DFT results

Ti2NbGa (space group Cmcm) was studied in r2SCAN meta-GGA, where its work of adhesion to Cu(001) by r2SCAN equals 2.69 J/m², its energy of the interface with Cu(001) by r2SCAN equals 1.32 J/m² and its wetting ratio with Cu(001) by r2SCAN equals 0.77.
Ba$_{2}$TaO$_{4}$ (space group #139) was studied in r2SCAN meta-GGA, where its work of adhesion to Cu(001) by r2SCAN equals 1.41 J/m², its energy of the interface with Cu(001) by r2SCAN equals 0.73 J/m² and its wetting ratio with Cu(001) by r2SCAN equals 0.40.